Computed values

At the PBE level, Sn substituting for Al (site 1 of 3) in GaAl3O6 (R3) (1 in 12) shows a total spin moment ms of the cell of 0.926 μ_B and a largest local magnetic moment (spin contribution) of 0.666 μ_B.
At the HSEsol level, a neutral vacancy on the S sublattice (V_S) (next to 2 Hf and 1 Zr) in a sheet of Hf2S6Zr (27-atom cell) (remark: doubtful) shows a total spin moment ms of the cell of 2 μ_B.
According to PBE, a Mn atom occupying a Ru lattice site (Mn_Ru) in orthorhombic AsRuSb (Pmn21, No. 31) (under -1% of biaxial strain in the (010) plane (on the ordered crystal's own axes), 25% Mn) (remark: doubtful: the moment doesn't fit the electron count, so bands are partly filled on this k-mesh) has a total spin moment ms of the cell of 1.603 μ_B and a largest local magnetic moment (spin contribution) of 1.942 μ_B.
According to PW91, a neutral vacancy on the Mg sublattice (V_Mg) in ilmenite-type GeMgO3 (R-3, No. 148) (40-atom cell) has a total spin moment ms of the cell of 2 μ_B and a largest local magnetic moment (spin contribution) of 0.179 μ_B.
At the PBEsol level, a neutral vacancy on the As sublattice (V_As) (site 1 of 3) in trigonal Al4As3Bi (P3m1, No. 156) (32-atom cell) (remark: doubtful: the moment doesn't fit the electron count, so bands are partly filled on this k-mesh) shows a total spin moment ms of the cell of 0.506 μ_B and a largest local magnetic moment (spin contribution) of 0.056 μ_B.
At the mBJ level, substitutional Ga (Ga_C) in rhombohedral C (R-3m, No. 166) (under +0.5% of biaxial strain in the (111) plane, 1 in 32) (remark: doubtful) shows a total spin moment ms of the cell of 0.356 μ_B and a largest local magnetic moment (spin contribution) of 0.056 μ_B.
At the PBE+D3 level, O substituting for F in CaF2 (Fm-3m) (1 in 32) shows a total spin moment ms of the cell of 1 μ_B and a largest local magnetic moment (spin contribution) of 0.799 μ_B.
At the PBE level, a neutral Os antisite on the Sb site (Os_Sb) in filled skutterudite EuOs4Sb12 (34-atom cell) shows a total spin moment ms of the cell of 13.28 μ_B and a largest local magnetic moment (spin contribution) of 6.818 μ_B.